DFT results

* an O vacancy with 2 N in place of 2 O beside it near the interface of amorphous HfO2 on amorphous In3GaZn2O8, 0.1 Å into the amorphous HfO2 from interface 1: HISS (remark: one site in one model; a metastable level in HSE06; involves a charge at which two N have bonded as N2 or its anion; the defect moves or rebonds away from this site; an unsure charge correction; the same calculation in HSE06 missed its lab check) transition level above valence band of amorphous In3GaZn2O8 (+5/+4) 2.16 eV